At the PET-OMat-S+D3(BJ) (machine-learned potential) level, GaAlPSb (Pmm2) (-2% biaxial strain parallel to (010)) shows a lowest optical phonon at the zone centre (negative if imaginary) of 64.75 cm⁻¹.
According to PET-OMAD-S (machine-learned potential), tantalum niobium molybdenum phosphide (TaNbMoP₃) (P6̄) has a lowest optical phonon at the zone centre (negative if imaginary) of 156.1 cm⁻¹.